First-principles data

L12 Rh3Sc (on the lattice of TaRh3) was studied in BEEF-vdW (remark: without LO-TO splitting), where its highest-frequency Γ mode without LO–TO splitting equals 246 cm^-1. Within r²SCAN, Ag2Al2Se3Te [C2, #5] (-2% biaxial strain in the (001) plane) is found to have a distance from Al to its farthest first-shell neighbor of 2.605 Å and a strain perpendicular to the (001) plane of 2.234 %. the sodium dysprosium sulfide NaDyS2 [R-3m, #166] (-1% biaxial strain in the (11-20) plane) was studied in PBEsol, where its net spin moment equals 1.2 μB per atom. Within CHGNet 0.3.0+D3(BJ) (machine-learned potential), the magnesium cadmium sulfide MgCdS2 [P3m1, #156] (-3% uniaxial strain along [1-100], other dimensions held) is found to have a wavenumber of the lowest-lying optical phonon at the Brillouin zone centre (negative if imaginary) of 29.83 cm^-1.